First-principles data

HISS predicts that O_i point defect near the interface of a-Al$_2$O$_3$ on a-InGa$_3$Zn$_2$O$_8$ (interface 1, 5.8 Å deep in a-InGa$_3$Zn$_2$O$_8$, charge +2 bonded to 1 O, charge -2 bonded to 1 Ga + 2 In + 1 Zn) (remark: one site in one model; a metastable level in HSE06; the defect moves or rebonds away from this site; its depth differs with its charge; the same calculation in HSE06 missed its lab check) has a -1/-2 CTL referenced to the VBM of amorphous InGa$_3$Zn$_2$O$_8$ of 1.56 eV.